DFT results

| crystal | system | method | remark | result |
|---|---|---|---|---|
| pristine W(110) | reaction SiH(NMe2)3 → SiH(NMe2)2* + NMe2* (SiH(NMe2)3 = tris(dimethylamino)silane) at a full inhibitor layer of butanethiol (bound by BuSH → C4H9* + S* + ½ H2; 2.7 per nm²), 1.48 nm² of surface per supercell | rev-vdW-DF2//r²SCAN+rVV10 | not checked against measurements; the inhibitors move aside, over an unknown barrier | reaction energy (from the separated reactants to the adsorbed products) 0.77 eV |
| a-HfO2 with a surface OH coverage of 6.7 per nm² | reaction Hf(NMe2)4 → HfC8H24N4(H)* (in which the surface's O-H bond parts, with what it took from the surface in brackets; Hf(NMe2)4 = tetrakis(dimethylamido)hafnium) at a full inhibitor layer of pyrrole (bound by pyrrole + OH* → C4H4N* + H2O; 3.3 per nm²), 1.19 nm² of surface per supercell | HSE06-D3(BJ)//r²SCAN+rVV10 | not checked against measurements; one patch of a glass that a learned potential made | reaction energy (from the separated reactants to the adsorbed products) -1.73 eV |
| reaction cyclo[CH(SiH)CHCHCHCH]* → cyclo[CH(Si)CHCHCHCH]* + H* on Si-terminated hexagonal MoSi2(10-11) | - | r²SCAN+rVV10//rev-vdW-DF2 | not checked against measurements | reaction energy (each species adsorbed separately) -0.58 eV |
| the reaction CH3C(C)CC(CH)CH3* → CH3C(C)CCCH3* + CH* on Ru(10-11) | - | r²SCAN+rVV10//rev-vdW-DF2 | not checked against measurements | reaction energy (each species adsorbed separately) -0.85 eV |
| the reaction AlBr* + H* → Al* + HBr* on Mo(110) | - | r²SCAN+rVV10//rev-vdW-DF2 | this method puts whole depositions too far uphill | reaction energy (each species adsorbed separately) 2.22 eV |
| dissociation of adsorbed BN into adsorbed B and N on Rh(211) | - | RPBE//rev-vdW-DF2 | not checked against measurements | reaction energy (each species adsorbed separately) 0.03 eV |
| elementary step SiHN(CH3)2* + * → SiN(CH3)2* + H* on Mo3Si(110) with Si termination | - | RPBE//rev-vdW-DF2 | not checked against measurements | reaction energy (each species adsorbed separately) 0.31 eV |
| amorphous Si3N4 with 4.3 NH2 and 4.3 NH per nm² | reaction N-H* + Ru(EtCp)2 → N-Ru(EtCp)* + EtCpH (Ru(EtCp)2 = bis(ethylcyclopentadienyl)ruthenium) at a full inhibitor layer of butanoic acid (bound by nPrCOOH + NH2* → C4H7O2* + NH3; 4.3 per nm²), less one molecule per cell,, 1.16 nm² cell | HSE06-D3(BJ)//r²SCAN+rVV10 | not checked against measurements; its edge-sharing tetrahedra may be unusually reactive; one patch of a glass that a learned potential made; the slab has a lower form | reaction energy (from the separated reactants to the adsorbed products) 2.16 eV |
| otherwise H-covered Si(001)-2×1 with unrebonded SB steps | reaction Si2H5* + H* → SiH2* + SiH4(g) (elimination from an adsorbed fragment; the group's SiH3 leaves with the other site's H) at two neighbouring atoms of a step's edge (Si-Si2H5 and Si-H), 4.73 nm² cell | r²SCAN+rVV10 | not checked against measurements | reaction energy (to the separated products) 1.18 eV; reaction energy (to the adsorbed products, before desorption) 2.44 eV |
| clean buckled-dimer Ge(100)-p(2×2) | reaction HfCl3* → HfCl2* + Cl* (further dissociation; following HfCl4 → HfCl3* + Cl*; the grafted Hf is bonded to two Ge of the surface), slab model with a 1.28 nm² lateral cell | rev-vdW-DF2//r²SCAN+rVV10 | not checked against measurements; other bonds change too | reaction energy 0.41 eV |
| clean TiN(100) surface | reaction Ru(PhEt)(Et-chd) → Ru(PhEt)* + Et-chd* (Ru(PhEt)(Et-chd) = (1-ethyl-1,4-cyclohexadiene)(ethylbenzene)ruthenium) at a full inhibitor layer of trimethoxy(propyl)silane (bound by Si(nPr)(OMe)3 → SiC5H13O2* + CH3O*; 1.7 per nm²), less one molecule per cell,, 1.78 nm² of surface per supercell | rev-vdW-DF2//r²SCAN+rVV10 | not checked against measurements | reaction energy (from the separated reactants to the adsorbed products) -1.62 eV |
| a-SiO2 with a surface OH coverage of 4.1 per nm² | reaction O-H* + HfCp(OMe)3 → O-Hf(OMe)3* + CpH (HfCp(OMe)3 = (cyclopentadienyl)trimethoxohafnium), 1.45 nm² of surface per supercell | HSE06-D3(BJ)//r²SCAN+rVV10 | not checked against measurements; one patch of a glass that a learned potential made; the reference surface relaxed to a lower form; the slab has a lower form | reaction energy (from the separated reactants to the adsorbed products) -1.67 eV; reaction energy (from the separated reactants to the separated products) -0.85 eV; desorption energy of the gaseous product 0.82 eV |